Computed values

Compound	Space group	Functional	Result
BiGa2O5	P-1	r2SCAN+rVV10	volume 11.6 Å³/atom
Cs2RbScF6	Fm-3m	r2SCAN meta-GGA	net magnetic moment 0.00 μB/atom